DFT results

We ran DFT (r2SCAN) on MnVO4 (I4_1md) and found that its average volume per atom is 9.5 A^3/atom. We ran hybrid DFT (HSE06) on CaYO2(NO2) (Cmm2) and found that its average volume per atom is 14.9 A^3/atom.